B2 ErMg(100)/tetragonal BaSrTi₂O₆(110) [perovskite (100)] stack by r2SCAN+rVV10 (remark: this method failed a lab check: work of separation) => work of separation W_sep 2.86 J m⁻²
BP(001)/CoSi₂ interface by r2SCAN with HSE06 band edges (remark: this method failed a lab check: a barrier's change between two contacts on one III–V crystal; this method failed a lab check: a barrier's change between two nitrides or other such compounds on Si or Ge) => Schottky barrier height for electrons 1.05 eV, Schottky barrier height for holes 0.90 eV
tetragonal AlGaAs₂(100) [zincblende (110)] on top of tetragonal InGaAs₂(100) [zincblende (110)] by HSE (remark: not checked against measurements) => band offset VBM(AlGaAs₂) − VBM(InGaAs₂) -0.42 eV, band offset CBM(AlGaAs₂) − CBM(InGaAs₂) 0.76 eV
hexagonal NbSi₂(0001)/rhombohedral KNdS₂(0001) by r2SCAN+rVV10 with HSE06 band edges (remark: this method failed a lab check: a barrier's change between two metals on one substrate; 4f levels left out) => Schottky barrier height for electrons 2.77 eV, Schottky barrier height for holes 0.30 eV
I4/mmm In(101) on Pnma GeSe(100) by r2SCAN+rVV10 => shortest nearest-neighbor distance across the interface 3.07 Å, interface dipole barrier -0.20 eV
crystalline NbTiC₂/a-ZrO₂ interface, with 4.5 interfacial O atoms per nm² by r²SCAN (remark: a learned potential made the glass) => work function Φ of the detached electrode 5.058 eV
Pt(111) on top of Ta₃N₅(011) (pseudobrookite structure) by r2SCAN+rVV10 (remark: this method failed its lab check) => work of separation W_sep 1.79 J m⁻², interfacial work of adhesion (bounded above by 2γ of the metal) 1.79 J m⁻², angle of contact 98 deg
P63/mmc Nb2AlC(10-10) on Cmc21 Ag2GeS3(100) by r2SCAN+rVV10 => shortest nearest-neighbor distance across the interface 2.28 Å, interface dipole barrier -0.90 eV
2D heterostructure MoSSe/PtSeS by r2SCAN+rVV10 with HSE06 band edges => band offset CBM(MoSSe) − CBM(PtSeS) 0.862 eV
largely disordered Zn/a-Al₂O₃ interface, with 7 interfacial O atoms per nm² by r²SCAN (remark: a learned potential made the glass; this method failed its lab check) => gate electrode EWF 4.736 eV
hexagonal CdSe(10-10)/monoclinic MgWO₄(11-1) stack by r2SCAN+rVV10 => work of separation W_sep 0.41 J m⁻², shortest nearest-neighbor distance across the interface 2.33 Å, interface dipole barrier 0.05 eV
InGaAs₂(001)/V₃Si interface by r²SCAN => γ_int 1.06 J m⁻²